1. extra F atom at an interstitial site near the amorphous Al2O3/amorphous InGaZn4O7 interface, 0.3 Å into amorphous Al2O3 from interface 1, bonded to 2 Al at charge +3 and to 1 Al + 1 Zn at charge -1: HISS (remark: one site in one model; includes a wider rearrangement of the stack; involves a charge at which the stack's own anions bond to each other; the defect moves or rebonds away from this site; not converged with the cell's size; its depth differs with its charge; the same calculation in HSE06 missed its lab check) thermodynamic transition level ε(+3/-1) relative to the valence band maximum of amorphous InGaZn4O7 1.38 eV